DFT results

ScW7 [Im-3m] by r2SCAN meta-GGA => formation enthalpy 0.14 eV/atom
Ru4B [Cm] by r2SCAN meta-GGA => formation enthalpy -0.10 eV/atom
Sr2AlSbO5 [P21] by r2SCAN meta-GGA => formation enthalpy -2.72 eV/atom
La3InO6 [R-3] by r2SCAN meta-GGA => formation enthalpy -3.22 eV/atom